Simulation summary

AgHg2InS4 (Cm) by r2SCAN with spin–orbit coupling (remark: The undoped crystal's own electrons and holes change the coefficient by 10 μV/K or more up to 10¹⁹ per cm³ at 300 K, up to 10²⁰ at 600 K and up to 10²⁰ at 900 K, and the second set's often at heavier doping and lower temperature too. Those values, of which some even have their sign reversed, hang on the gap, and on giving electrons and holes the same relaxation time. r2SCAN usually makes a gap too narrow. HSE06 gives these bands a gap of 0.68 eV) -> undoped Seebeck coefficient (300 K) -97 μV/K, undoped Seebeck coefficient (600 K) -79 μV/K, undoped Seebeck coefficient (900 K) -75 μV/K
3R-CaGe2 by r²SCAN -> rms displacement along one axis at 298 K (Ca) 0.096 Å, rms displacement along one axis at 298 K (Ge) 0.087 Å
Ca5N2S2 (C2/m) by r²SCAN -> mean longitudinal polar phonon 47 meV
chalcopyrite AgAlTe2 by HSE -> electronic permittivity 7.20, refractive index 2.68, birefringence 0.027, reflectance below the gap 0.209, electronic polarisability 19.5 Å³ per formula unit
β-O2Sb by r²SCAN -> electronic permittivity 4.79, ionic permittivity 14.7, refractive index 2.19, birefringence 0.163, reflectance below the gap 0.139, electronic polarisability 5.15 Å³ per formula unit; vs experiment: O2Sb (phase not stated): refractive index 2 (at 589 nm, 298 K)
BeO4Zn3 (Pmn2_1) by r²SCAN -> band edge's slope at 300 K (conduction edge at a fixed lattice) -0.18 meV/K, band edge's zero point shift (conduction edge at a fixed lattice) -117 meV, band edge's shift at 300 K (conduction edge at a fixed lattice) -146 meV
AuInS (P2_1/c), at T = 300 K by r²SCAN -> frequency below which heat is carried (50%) 32 cm-1, frequency below which heat is carried (90%) 82 cm-1
BiMgSbSr2 (Cmc2_1), positive charge carriers (holes) by r2SCAN with spin–orbit coupling (remark: The undoped crystal's own electrons and holes change the coefficient by 10 μV/K or more up to 10¹⁸ per cm³ at 900 K, and the second set's often at heavier doping and lower temperature too. Those values hang on the gap, and on giving electrons and holes the same relaxation time. r2SCAN usually makes a gap too narrow. HSE06 gives these bands a gap of 0.88 eV) -> Seebeck coefficient at 900 K (doping 1e+18 per cm³) 314 μV/K, Seebeck coefficient at 900 K (doping 1e+19 per cm³) 410 μV/K, Seebeck coefficient at 900 K (doping 1e+20 per cm³) 224 μV/K, Seebeck coefficient at 900 K (doping 1e+21 per cm³) 65 μV/K
Cr3Cu2S8Sn (R-3m) by r²SCAN -> vibrational free energy (50 K) 43 meV/atom, vibrational free energy (100 K) 41 meV/atom, vibrational free energy (200 K) 28 meV/atom, vibrational free energy (298 K) 5 meV/atom, vibrational free energy (600 K) -105 meV/atom, vibrational free energy (1000 K) -310 meV/atom
1T-ZrSe2 (P-3m1), holes by HSE06 with spin–orbit coupling -> highest power factor over relaxation time (300 K) 7.7 ×10¹⁰ W/(m K² s), highest power factor over relaxation time (600 K) 23 ×10¹⁰ W/(m K² s), highest power factor over relaxation time (900 K) 39 ×10¹⁰ W/(m K² s)
Mn2Se6Ti (C2/m) by r2SCAN+rVV10 (remark: has imaginary modes; without LO-TO splitting) -> highest zone-center phonon 306 cm⁻¹
BaCu3InS4 (Ama2), positive charge carriers (holes) by HSE06 with spin–orbit coupling -> Seebeck coefficient at 900 K (doping 1e+18 per cm³) 729 μV/K, Seebeck coefficient at 900 K (doping 1e+19 per cm³) 531 μV/K, Seebeck coefficient at 900 K (doping 1e+20 per cm³) 333 μV/K, Seebeck coefficient at 900 K (doping 1e+21 per cm³) 140 μV/K